Computed values

* wurtzite AlN (space group P63mc), +2% biaxial strain in the (0001) plane: LAK effective mass of electrons 0.31 m_0